DFT results

[WC] NaCl-type strontia, [001]–[110] shear strain: +1.2%: E_strain = 0.412 meV per atom, τ = 0.658 GPa
[GFN1-xTB (tight binding)] fcc palladium, under biaxial strain of -0.75% in the (111) plane: E_strain = 0.332 meV per atom, average in-plane normal stress (+ tensile, − compressive) = -0.838 GPa
[WC] copper(III) fluoride in R-3c, under biaxial strain of -1.2% in the (10-10) plane: E_strain = 1.102 meV per atom, average in-plane normal stress (+ tensile, − compressive) = -1.288 GPa
[r2SCAN meta-GGA] In3Hg3As2PSe3 in Cm, under biaxial strain of +3% in the (010) plane: E_strain = 15.01 meV per atom, average in-plane normal stress (+ tensile, − compressive) = 2.814 GPa
[PET-OMAD-S (machine-learned potential)] rock-salt hafnium monocarbide, under biaxial strain of +3% in the (111) plane: E_strain = 30.28 meV per atom, average in-plane normal stress (+ tensile, − compressive) = 13.47 GPa
[SevenNet-0 (machine-learned potential)] Pb5Se4Te in C2/m, -0.75% uniaxial strain along [001]: E_strain = 0.161 meV per atom, uniaxial stress (tension positive) = -0.219 GPa
[MACE-MPA-0 (machine-learned potential)] CdZn3O4 (cadmium zinc oxide) in P-4m2, ε_[001] = -1%, uniaxial: E_strain = 0.210 meV per atom, uniaxial stress (tension positive) = -0.488 GPa
[rev-vdW-DF2] TeSe2 in R-3m, (0001)-plane biaxial strain: +3%, cell clamped out of plane: E_strain = 13.74 meV per atom, average in-plane normal stress (+ tensile, − compressive) = 2.502 GPa
[r2SCAN+D3(BJ)] SbO2At in Cmcm, -1% biaxial strain in the (001) plane: E_strain = 2.436 meV per atom, average in-plane normal stress (+ tensile, − compressive) = -2.034 GPa
[r2SCAN meta-GGA] RbPBr6 in C2/m, under biaxial strain of +1.5% in the (001) plane: E_strain = 0.615 meV per atom, average in-plane normal stress (+ tensile, − compressive) = 0.176 GPa
[optB88-vdW] LaPdCuZn intermetallic in R3m, under biaxial strain of -2.4% in the (11-20) plane (remark: doubtful): E_strain = 8.591 meV per atom
[MACE-MPA-0 (machine-learned potential)] BiCaS2Br in C2/m, (010)-plane biaxial strain: +3%, cell clamped out of plane: E_strain = 8.148 meV per atom, average in-plane normal stress (+ tensile, − compressive) = 1.353 GPa
[DFT (PBEsol)] Mg2CdHg4S7 (magnesium cadmium mercury sulfide) in R3m, under biaxial strain of +1% in the (0001) plane: E_strain = 1.500 meV per atom, average in-plane normal stress (+ tensile, − compressive) = 0.983 GPa
[r2SCAN meta-GGA] InBa2PO6 in Fm-3m, under biaxial strain of +2.25% in the (001) plane: E_strain = 10.17 meV per atom, average in-plane normal stress (+ tensile, − compressive) = 5.600 GPa
[TPSS] CsCl-type iron monosilicide, under biaxial strain of +1% in the (110) plane: E_strain = 2.747 meV per atom, average in-plane normal stress (+ tensile, − compressive) = 4.253 GPa
[optB88-vdW] Ag in Fm-3m, -1.5% biaxial strain in the (111) plane (remark: doubtful): E_strain = 4.912 meV per atom
[r2SCAN meta-GGA] B1 indium(III) nitride, under biaxial strain of -0.8% in the (110) plane: E_strain = 1.986 meV per atom, average in-plane normal stress (+ tensile, − compressive) = -3.189 GPa
[PET-MAD-S 1.6+D3(BJ) (machine-learned potential)] PdPbF6 (palladium lead fluoride) in R-3, (0001)-plane biaxial strain: +2%, cell clamped out of plane: E_strain = 2.055 meV per atom, average in-plane normal stress (+ tensile, − compressive) = 0.983 GPa
[PBEsol+D3(BJ)] Ga2CuAsS2 in I-4m2, ε_[100] = -2%, uniaxial: E_strain = 2.763 meV per atom, uniaxial stress (tension positive) = -2.225 GPa
[DFT (PBEsol)] ZnN6 in C2, +1% uniaxial strain along [100]: E_strain = 0.081 meV per atom, uniaxial stress (tension positive) = 0.196 GPa
[PET-OMat-S+D3(BJ) (machine-learned potential)] scandium tantalate in C2/c, under biaxial strain of -2.4% in the (001) plane: E_strain = 10.20 meV per atom, average in-plane normal stress (+ tensile, − compressive) = -6.421 GPa
[TM] Cs3PS3 in R3m, +1.5% uniaxial strain along [1-100], other dimensions held: E_strain = 0.537 meV per atom, uniaxial stress (tension positive) = 0.394 GPa
[DFT (PBEsol)] RbAg2AuS2 (rubidium silver gold sulfide) in C2/m, (010)-plane biaxial strain: +1.6%, cell clamped out of plane: E_strain = 1.251 meV per atom, average in-plane normal stress (+ tensile, − compressive) = 0.439 GPa
[MACE-MPA-0 (machine-learned potential)] ScGaAl2N4 (scandium gallium aluminum nitride) in P-42m, ε_[001] = -1.5%, uniaxial: E_strain = 1.265 meV per atom, uniaxial stress (tension positive) = -2.229 GPa
[optB88-vdW] hexagonal gallium(II) sulfide, ε_[11-20] = +1%, uniaxial: E_strain = 0.670 meV per atom, uniaxial stress (tension positive) = 0.958 GPa
[r2SCAN meta-GGA] Al2In2As3Sb in R3m, ε_[1-100] = +1%, uniaxial: E_strain = 0.682 meV per atom, uniaxial stress (tension positive) = 0.831 GPa
[PBEsol+U] stannite-type CZTSe, ε_[110] = -0.8%, uniaxial: E_strain = 0.339 meV per atom, uniaxial stress (tension positive) = -0.589 GPa
[rigid-ion Morse (force field)] BaMg2O3 (barium magnesium oxide) in Immm, under biaxial strain of -0.75% in the (010) plane: E_strain = 0.886 meV per atom, average in-plane normal stress (+ tensile, − compressive) = -1.441 GPa
[MS2] gallium tantalate in Cmmm, ε_[010] = +3%, uniaxial: E_strain = 6.234 meV per atom, uniaxial stress (tension positive) = 5.352 GPa
[r2SCAN meta-GGA] YScAlN3 (yttrium scandium aluminum nitride) in P3m1, ε_[1-100] = -0.8%, uniaxial: E_strain = 0.698 meV per atom, uniaxial stress (tension positive) = -2.314 GPa
[r2SCAN meta-GGA] Mg4SeTe3 in R3m, under biaxial strain of -0.8% in the (0001) plane: E_strain = 0.925 meV per atom, average in-plane normal stress (+ tensile, − compressive) = -0.587 GPa
[r2SCAN meta-GGA] K2Na2TiTe4 (potassium sodium titanium telluride) in C222, under biaxial strain of +2% in the (100) plane: E_strain = 1.430 meV per atom, average in-plane normal stress (+ tensile, − compressive) = 0.277 GPa